Al3PAs2 (Imm2, No. 44) by MACE-MPA-0 (machine-learned potential) => ΔE_f -0.54 eV per atom
Li2AgF3 (C2/m) by DFT (PBE) => ΔE_f -2.22 eV per atom